Computed values

Crystal, Symmetry, Case, Method, Spin population summed over all Hf atoms [electrons], Spin population summed over all O atoms [electrons], Spin population summed over all W atoms [electrons]
monoclinic HfO2, "P21/c, monoclinic", "pair made of the oxygen vacancy and tungsten incorporated on the hafnium sublattice, charge 0, spin 1, on the O site with 4 Hf at a mean 2.20 Å, about C1 symmetry", DD-PBE0 on HSE06 geometries, 0.01, 0.40, 1.59